Within r²SCAN with independent particles and HSE06's gap, at 589 nm, AgAlO2 (Pna21) (gap: HSE06, wavelength: 589, thickness: 500) is found to have a refractive index n at 589 nm (below the direct band gap) of 1.94 and a birefringence at 589 nm (if below the direct band gap) of 0.012.

Within r²SCAN with independent particles and HSE06's gap, at 589 nm, cubic Sc2O3 (Ia-3) (gap: HSE06, wavelength: 589, thickness: 500) is found to have a refractive index n at 589 nm (below the direct band gap) of 2.011 and a birefringence at 589 nm (if below the direct band gap) of 0.000.

tetragonal Cd2Ge7O16 (P-4b2) (gap: HSE06, wavelength: 589, thickness: 500) was studied in r²SCAN with independent particles and HSE06's gap, at 589 nm, where its refractive index n at 589 nm (below the direct band gap) equals 1.839 and its birefringence at 589 nm (if below the direct band gap) equals 0.004.

rhombohedral FeF3 (R-3c) (gap: HSE06, wavelength: 589, thickness: 500) was studied in r²SCAN+rVV10 with independent particles and HSE06's gap, at 589 nm, where its refractive index n at 589 nm (below the direct band gap) equals 1.65 and its birefringence at 589 nm (if below the direct band gap) equals 0.021.

Within r²SCAN+U with independent particles and HSE06's gap, at 589 nm, TiV2O4 (Fd-3m) (gap: HSE06, wavelength: 589, thickness: 50) is found to have a refractive index n at 589 nm (below the direct band gap) of 2.99 and a birefringence at 589 nm (if below the direct band gap) of 0.122.

Within r²SCAN with independent particles and r²SCAN0's gap, at 589 nm, monoclinic La2SiO5 (gap: own, wavelength: 589, thickness: 500) is found to have a refractive index n at 589 nm (below the direct band gap) of 1.821 and a birefringence at 589 nm (if below the direct band gap) of 0.027.

hexagonal Hf3AgCa3F20 (P63/m) (gap: HSE06, wavelength: 589, thickness: 500) was studied in r²SCAN with independent particles and HSE06's gap, at 589 nm, where its refractive index n at 589 nm (below the direct band gap) equals 1.72 and its birefringence at 589 nm (if below the direct band gap) equals 0.621.

Within r²SCAN with independent particles and HSE06's gap, at 589 nm, hexagonal GaYO3 (P63cm) (gap: HSE06, wavelength: 589, thickness: 500) is found to have a refractive index n at 589 nm (below the direct band gap) of 1.94 and a birefringence at 589 nm (if below the direct band gap) of 0.007.

Within r²SCAN+U with independent particles and r²SCAN+U's gap, at 589 nm, trigonal SrCo2P2O8 (P-3) (gap: own, wavelength: 589, thickness: 500) is found to have a refractive index n at 589 nm (below the direct band gap) of 1.682 and a birefringence at 589 nm (if below the direct band gap) of 0.012.

monoclinic Hf3Sr2O8 (C2/m) (gap: own, wavelength: 589, thickness: 500) was studied in r²SCAN with independent particles and r²SCAN's gap, at 589 nm, where its refractive index n at 589 nm (below the direct band gap) equals 1.97 and its birefringence at 589 nm (if below the direct band gap) equals 0.091.

hexagonal InFeO3 (gap: HSE06, wavelength: 589, thickness: 200) was studied in r²SCAN+U with independent particles and HSE06's gap, at 589 nm, where its refractive index n at 589 nm (below the direct band gap) equals 2.20 and its birefringence at 589 nm (if below the direct band gap) equals 0.039.

InNbO4 (P2/c) (gap: HSE06, wavelength: 589, thickness: 500) was studied in r²SCAN with independent particles and HSE06's gap, at 589 nm, where its refractive index n at 589 nm (below the direct band gap) equals 2.18 and its birefringence at 589 nm (if below the direct band gap) equals 0.092.

trigonal K3ScB2O6 (P-3m1) (gap: own, wavelength: 589, thickness: 500) was studied in r²SCAN with independent particles and r²SCAN0's gap, at 589 nm, where its refractive index n at 589 nm (below the direct band gap) equals 1.625 and its birefringence at 589 nm (if below the direct band gap) equals 0.045.

Within r²SCAN with independent particles and HSE06's gap, at 589 nm, ilmenite-type SnMgO3 (gap: HSE06, wavelength: 589, thickness: 500) is found to have a refractive index n at 589 nm (below the direct band gap) of 1.87 and a birefringence at 589 nm (if below the direct band gap) of 0.042.

Al2Cd3Ge3O12 garnet (gap: HSE06, wavelength: 589, thickness: 500) was studied in r²SCAN with independent particles and HSE06's gap, at 589 nm, where its refractive index n at 589 nm (below the direct band gap) equals 1.89 and its birefringence at 589 nm (if below the direct band gap) equals 0.000.

orthorhombic Ba2SiO4 (Pnma) (gap: HSE06, wavelength: 589, thickness: 500) was studied in r²SCAN with independent particles and HSE06's gap, at 589 nm, where its refractive index n at 589 nm (below the direct band gap) equals 1.818 and its birefringence at 589 nm (if below the direct band gap) equals 0.024.